Simulation summary

1. alpha-Si<sub>3</sub>N<sub>4</sub>, Au substituting for Si (Au<sub>Si</sub>), substitutional on Wyckoff letter c (multiplicity 6), nitrogen coordination number 4, mean neighbour distance 1.74 Å: r2SCAN (remark: the spin is unsure) unpaired electrons (charge +2) 1, unpaired electrons (charge 0) 1, unpaired electrons (charge -2) 1, unpaired electrons (charge -3) 0.0, local moment on the Au atom (charge +2, in its PAW sphere) 0.20 μB, local moment on the Au atom (charge 0, in its PAW sphere) 0.27 μB
2. ZnO, substitutional K impurity at the Zn site: r2SCAN unpaired electrons (charge 0) 1, unpaired electrons (charge -1) 0.0
3. ordered Ge<sub>0.25</sub>Si<sub>0.75</sub> (#115), La substituting for Ge (La<sub>Ge</sub>), chemically ordered alloy: r2SCAN unpaired electrons (charge +1) 0.0, unpaired electrons (charge 0) 1, unpaired electrons (charge -1) 0.0, local moment on the La atom (charge 0, in its PAW sphere) 0.04 μB
4. monoclinic Ga<sub>2</sub>O<sub>3</sub>, Ni in an interstitial position (Ni<sub>i</sub>): r2SCAN (remark: a lower state may be missing) unpaired electrons (charge +4) 0.0, unpaired electrons (charge +3) 3, unpaired electrons (charge +2) 2, unpaired electrons (charge +1) 1, unpaired electrons (charge 0) 0.0, local moment on the Ni atom (charge +3, in its PAW sphere) 1.86 μB
5. ordered In<sub>0.125</sub>Al<sub>0.875</sub>N (#8), Ag substituting for Al (Ag<sub>Al</sub>), atomically ordered alloy, substitution at the 2a Wyckoff site, 4 neighbouring N atoms, average site–N distance 1.91 Å: r2SCAN (remark: the spin is unsure) unpaired electrons (charge 0) 2, unpaired electrons (charge -1) 1, unpaired electrons (charge -2) 0.0
6. zinc-blende BP (F-43m), Co on B's site: r2SCAN unpaired electrons (charge +1) 1, local moment on the Co atom (charge +1, in its PAW sphere) 0.62 μB
7. tetragonal PbTiO<sub>3</sub> (#99), P substituting for Pb (P<sub>Pb</sub>): r2SCAN unpaired electrons (charge +3) 0.0, unpaired electrons (charge +1) 0.0, unpaired electrons (charge 0) 1
8. sphalerite ZnTe, Ta in an interstitial position (Ta<sub>i</sub>): r2SCAN+rVV10 (remark: the spin is unsure; a lower state may be missing) unpaired electrons (charge +2) 3, unpaired electrons (charge +1) 2, unpaired electrons (charge 0) 1, unpaired electrons (charge -1) 0.0, local moment on the Ta atom (charge +2, in its PAW sphere) 1.65 μB, local moment on the Ta atom (charge +1, in its PAW sphere) 1.10 μB
9. WO<sub>3</sub> (#14), Mo substituting for W (Mo<sub>W</sub>): r2SCAN (remark: the spin is unsure) unpaired electrons (charge +2) 0.0, unpaired electrons (charge 0) 0.0, unpaired electrons (charge -1) 1
10. h-BN (#194), Bi substituting for B (Bi<sub>B</sub>): r2SCAN+rVV10 unpaired electrons (charge +1) 1, unpaired electrons (charge 0) 0.0, unpaired electrons (charge -2) 0.0, local moment on the Bi atom (charge +1, in its PAW sphere) -0.02 μB
11. cubic BAs (#216), O substituting for As (O<sub>As</sub>): r2SCAN (remark: the spin is unsure) unpaired electrons (charge +1) 0.0, unpaired electrons (charge 0) 1, unpaired electrons (charge -1) 2, local moment on the O atom (charge 0, in its PAW sphere) 0.04 μB, local moment on the O atom (charge -1, in its PAW sphere) 0.06 μB
12. α-quartz SiO<sub>2</sub>, F in an interstitial position (F<sub>i</sub>): r2SCAN (remark: the spin is unsure; a lower state may be missing; the guest may have taken a host atom's site) unpaired electrons (charge +1) 0.0
13. ferroelectric LiTaO3 (R3c), interstitial F: r2SCAN (remark: the spin is unsure; a lower state may be missing; the guest may have taken a host atom's site) unpaired electrons (charge +3) 0.0, unpaired electrons (charge +2) 1, unpaired electrons (charge +1) 0.0, local moment on the F atom (charge +2, in its PAW sphere) 0.00 μB
14. α-quartz GeO<sub>2</sub>, In substituting for Ge (In<sub>Ge</sub>): r2SCAN (remark: the spin is unsure) unpaired electrons (charge +3) 2, unpaired electrons (charge 0) 1, unpaired electrons (charge -1) 0.0, local moment on the In atom (charge +3, in its PAW sphere) 0.00 μB
15. B3 AlP, Si in an interstitial position (Si<sub>i</sub>): r2SCAN (remark: the spin is unsure; a lower state may be missing) unpaired electrons (charge +3) 1, unpaired electrons (charge +2) 0.0, unpaired electrons (charge +1) 1, unpaired electrons (charge 0) 0.0
16. trigonal Te (#152), As in an interstitial position (As<sub>i</sub>): r2SCAN+rVV10 (remark: the spin is unsure; a lower state may be missing) unpaired electrons (charge +3) 0.0, unpaired electrons (charge +1) 0.0, unpaired electrons (charge 0) 1, unpaired electrons (charge -1) 0.0, local moment on the As atom (charge 0, in its PAW sphere) 0.12 μB
17. zinc-blende GaSb (F-43m), Hf on Ga's site: r2SCAN+rVV10 (remark: the spin is unsure) unpaired electrons (charge +1) 0.0, unpaired electrons (charge 0) 1, unpaired electrons (charge -1) 2, local moment on the Hf atom (charge 0, in its PAW sphere) 0.40 μB, local moment on the Hf atom (charge -1, in its PAW sphere) 0.67 μB
18. cubic Y<sub>2</sub>O<sub>3</sub>, Cu substituting for Y (Cu<sub>Y</sub>), lattice site of multiplicity 8 and Wyckoff letter a, bonded to 6 O, bond lengths averaging 2.28 Å: r2SCAN (remark: the spin is unsure) unpaired electrons (charge +2) 0.0, unpaired electrons (charge +1) 1, unpaired electrons (charge 0) 2, unpaired electrons (charge -1) 1, unpaired electrons (charge -2) 0.0, local moment on the Cu atom (charge +1, in its PAW sphere) 0.40 μB
19. 4H-SiC, La substituting for Si (La<sub>Si</sub>), lattice site of multiplicity 2 and Wyckoff letter a, bonded to 4 C, bond lengths averaging 1.88 Å: r2SCAN (remark: the spin is unsure) unpaired electrons (charge +2) 3, unpaired electrons (charge 0) 1, unpaired electrons (charge -1) 0.0, local moment on the La atom (charge +2, in its PAW sphere) 0.37 μB, local moment on the La atom (charge 0, in its PAW sphere) 0.13 μB
20. rhombohedral BaTiO3 (R3m), B on Ba's site: r2SCAN unpaired electrons (charge +1) 0.0, unpaired electrons (charge 0) 1
21. cuprite Cu<sub>2</sub>O, Cr in an interstitial position (Cr<sub>i</sub>): r2SCAN (remark: a lower state may be missing) unpaired electrons (charge 0) 4, local moment on the Cr atom (charge 0, in its PAW sphere) 3.24 μB
22. alpha-CaF<sub>2</sub>, As substituting for F (As<sub>F</sub>): r2SCAN unpaired electrons (charge -2) 0.0, local moment on the As atom (charge +3, in its PAW sphere) 0.41 μB, local moment on the As atom (charge +1, in its PAW sphere) 0.41 μB, local moment on the As atom (charge -1, in its PAW sphere) 0.39 μB
23. ordered Hf<sub>0.5</sub>Zr<sub>0.5</sub>O<sub>2</sub> (#65), Si substituting for Hf (Si<sub>Hf</sub>): r2SCAN (remark: the spin is unsure) unpaired electrons (charge +3) 1, unpaired electrons (charge +2) 0.0, unpaired electrons (charge +1) 1, unpaired electrons (charge 0) 0.0, unpaired electrons (charge -1) 1, unpaired electrons (charge -2) 2
24. diamond-cubic Ge (Fd-3m), Ta on Ge's site: r2SCAN (remark: the spin is unsure) unpaired electrons (charge -1) 2, local moment on the Ta atom (charge -1, in its PAW sphere) 1.07 μB